| Formula | Symmetry | Case | Method | Remark | E_vac − E_VBM [eV] | observed |
|---|---|---|---|---|---|---|
| NiBr2 | - | S substituting for Br in a sheet, 1 in 24 | HSE06 hybrid DFT | doubtful: the run may have ended in a false, metastable or unconverged electronic or spin state | 7.06 | - |
| rutile SnO2 | P42/mnm | (001) surface plane, 4.8 Å film | DFT (PBEsol) | - | 6.25 | SnO2 (P42/mnm): ionisation energy 8.6 eV |